Simulation summary

crystal, case, theory, remark, "O 1s binding energy shift without final-state effects, relative to the O average in the defect-free film [eV]", "O 1s binding energy shift in the initial-state approximation, relative to the same atom without the defect [eV]"
amorphous In-Ga-Zn-O (In:Ga:Zn = 1:4:1), "O atom (bonded to 4 Ga; 3.21 Å from the defect) at an O vacancy holding one H (charge -1; as H on metal; the missing O was bonded to 3 Ga; nearest metals Ga at 1.8 Å, Ga at 2.0 Å, Ga at 2.3 Å, In at 2.8 Å and Ga at 2.9 Å)", r²SCAN, "not checked against measurements; a learned potential made the glass; metals trap two of the electrons, and in HSE06 such forms are almost never as stable as charge +1; includes a lasting rearrangement of the glass; without the cell's charged background, about 0.2 eV higher per unit of positive charge; with the core hole its sign may differ", 0.25, 0.14
non-crystalline Ga2O3, "O atom (bonded to 3 Ga; 2.81 Å from the defect) at interstitial H (charge -1; as H on metal; nearest metals Ga at 1.6 Å, Ga at 1.9 Å, Ga at 2.8 Å, Ga at 2.9 Å and Ga at 2.9 Å)", r²SCAN, "not checked against measurements; a learned potential made the glass; usually not the lowest form at this charge; without the cell's charged background, about 0.2 eV higher per unit of positive charge; with the core hole its sign may differ", -0.78, 0.02